We ran r²SCAN with semicore states on an In atom (bonded to 5 O at 2.05 to 2.30 Å) in low-density amorphous InGaZnO4 (5.24 g/cm³) (defect-free, melt-quenched sample 3) (remark: such values missed their lab check, which had only other elements; a learned potential made the glass) and found that its quadrupole coupling C_Q of ¹¹⁵In is -119 MHz.
When an ordered monolayer of the aminosilane C16H21NSi (O-H* + R-SiMe2(NMe2) → O-SiMe2R* + HNMe2, R = biphenyl-4-yl) on (0001) face of α-quartz (SiO2) carrying 9.7 geminal silanol groups per square nanometre (grafting density 2.44 molecules/nm², 2 per simulation cell) is calculated with BEEF-vdW on rev-vdW-DF2 geometries (remark: not checked against measurements; includes a rearrangement of the surface), the reaction energy per molecule (from the uncoated surface and the gas, negative if favourable) is -0.85 eV.